Crystal; Space group; System; Functional; Effective mass of electrons [mₑ]
β-TeI; -; 2D sheet, 2-layer; r²SCAN+D3(BJ); 0.35
ZrTi3Ni4Ge4; No. 215; -; DFT-r2SCAN; 0.88